Simulation summary

At the r2SCAN+rVV10 on rev-vdW-DF2 geometries level, an ordered monolayer of C6H6O (R-OH → RO* + ½ H2, R = phenyl) on bare Ni(111) substrate (coverage 4.81 molecules nm⁻², 2 per surface cell) (remark: not checked against measurements; uncertain by about 0.2 μB) shows a ΔM$_{spin}$ of the FM slab upon adsorption of -0.1 μB per molecule.